Simulation summary

Compound, Symmetry, System, Functional, Total magnetic moment per atom [μB per atom]
PbMnCl₂I₂, #10, "nanosheet, 2L", LDA (VWN)+U, 0.83